DFT results

Li$_2$BiInS$_4$ (P2/c) by DFT (r2SCAN) => magnetic moment per atom 0.0 Bohr magnetons per atom
PbCl2-type barium chlorobromide by DFT (r2SCAN) => magnetic moment per atom 0.0 Bohr magnetons per atom
YAg$_3$Sc$_2$S$_6$ (P$\bar{3}$1m) by r2SCAN+rVV10 => magnetic moment per atom 0.0 Bohr magnetons per atom
Li$_2$PoO$_3$ (C2/m) by DFT (r2SCAN) => magnetic moment per atom 0.0 Bohr magnetons per atom
BaIrAs (P2$_1$3) by r2SCAN+rVV10 => magnetic moment per atom 0.0 Bohr magnetons per atom
NbWB$_2$ (Amm2) by DFT (r2SCAN) => magnetic moment per atom 0.0 Bohr magnetons per atom
BiMgO$_2$Br (Cmcm) by hybrid DFT (HSE06) => magnetic moment per atom 0.0 Bohr magnetons per atom
tungsten tetrachloride oxide (I4) by rev-vdW-DF2 => magnetic moment per atom 0.0 Bohr magnetons per atom